Calculated properties

Within PET-MAD-S 1.6 (machine-learned potential), ordered Nb₀.₈₇₅Ta₀.₁₂₅ (space group I4/mmm, No. 139) is found to have an elastic constant C44 of 9.16 GPa, a Poisson's ratio (Voigt–Reuss–Hill average) of 0.441, a longitudinal sound velocity vl (polycrystalline) of 3.654 km s⁻¹, a polycrystalline shear wave velocity of 1.190 km s⁻¹ and a Debye temperature from elastic constants of 153.2 K.
Within PET-OMAD-S (machine-learned potential), MgSe₂Te₄Zn₅ (space group P3m1, No. 156) is found to have an elastic constant C44 of 16.56 GPa, a Poisson's ratio (Voigt–Reuss–Hill average) of 0.315, a longitudinal sound velocity vl (polycrystalline) of 3.823 km s⁻¹, a polycrystalline shear wave velocity of 1.986 km s⁻¹ and a Debye temperature from elastic constants of 221.0 K.
NaTlCu2Te2 (space group P-3m1) was studied in PET-OMAD-S (machine-learned potential), where its elastic constant C44 equals 13.81 GPa, its Poisson's ratio (Voigt–Reuss–Hill average) equals 0.276, its longitudinal sound velocity vl (polycrystalline) equals 3.072 km s⁻¹, its polycrystalline shear wave velocity equals 1.708 km s⁻¹ and its Debye temperature from elastic constants equals 193.6 K.
Within DFT-PBEsol, CuInMgPt (space group F-43m, No. 216) is found to have an elastic constant C44 of 72.00 GPa and a Poisson's ratio (Voigt–Reuss–Hill average) of 0.388.